DFT-r2SCAN predicts that AuF (gold(I) fluoride) (C2/m) has a calculated smallest direct gap of 0.88 eV.
DFT-HSE06 predicts that Li5MgSbTe2 (P3m1) has a calculated smallest direct gap of 2.92 eV and a calculated E_g^SOC of 1.88 eV.
DFT-HSE06 gives MgSO₃·5H₂O (P1) a calculated smallest direct gap of 6.51 eV.
r2SCAN+rVV10 predicts that ScSbF6 (P1) has a calculated smallest direct gap of 5.04 eV.